V-Ni compound VNi5 (#65), (100) surface plane, 3.5 Å thick film; r2SCAN; electronic density of states near the Fermi level (within about 0.2 eV) 1.276 states/eV per atom
Cr-Ir-Ni compound CrIrNi (#11), (010) surface plane, 10.4 Å thick film; HSE06; calculated electronic band gap 0.00 eV
Mg5ZnGe3O12 (P1); r2SCAN+D3(BJ)-ATM (remark: doubtful: it includes the strain energy of another functional's geometry); formation energy from the elements -2.40 eV/atom
Ti3Co2 (P4/mmm), (110) surface, 6.2 Å film; r2SCAN (remark: doubtful); mean distance to the closest neighbouring atom 2.510 Å; vertical distance between the film's topmost and bottommost nuclei 4.361 Å; shortest interatomic distance 2.408 Å